Simulation summary

At the DFT-HSE06 level, Cl on C's site next to a vacancy of Si in 4H-SiC (space group P63mc) (4H polytype, charge +2, spin 3/2, on the hexagonal site of Si and the quasi-cubic site of C, about Cs symmetry, nucleus: C with 4 Si at 1.88 to 1.89 Å, 2.91 Å from the atom with the most spin, mean of 4 alike) (remark: a state with opposed spins is lower; the ground state is unsure) shows a smallest-magnitude principal value of the ¹³C hyperfine tensor of 4.50 MHz, a principal ¹³C hyperfine coupling constant of intermediate magnitude of 4.58 MHz, an A(¹³C) principal value (largest in magnitude) of 9.47 MHz and a core polarisation term of the ¹³C isotropic HFCC of -1.58 MHz.
According to DFT-HSE06, B on C's site next to a vacancy of C in C (space group Fd-3m) (charge 0, spin 1/2, about Cs symmetry, nucleus: C with 4 C at 1.54 to 1.56 Å, 2.44 Å from the atom with the most spin, mean of 2 alike, the higher in isotropic coupling's size of 2 such) (remark: may be spin-contaminated) has a smallest-magnitude principal value of the ¹³C hyperfine tensor of 20.7 MHz, a principal ¹³C hyperfine coupling constant of intermediate magnitude of 21.0 MHz, an A(¹³C) principal value (largest in magnitude) of 32.4 MHz and a core polarisation term of the ¹³C isotropic HFCC of -3.69 MHz.